We ran PBEsol on CaCrRh₂ [P4/mmm, tetragonal] (pressure: 6 GPa) and found that its lattice constant a is 2.912 Å, its lattice constant c is 7.161 Å, its density is 8.144 g/cm³, its mean distance to the nearest neighbour is 2.617 Å, its shortest distance from Cr to its first shell of neighbours is 2.518 Å and its longest distance from Cr to its first shell of neighbours is 2.518 Å.